First-principles data

formula, space group, functional, bulk modulus [GPa]
In4Ga2Se5S, Cm, PET-MAD-S 1.6+D3(BJ) (machine-learned potential), 31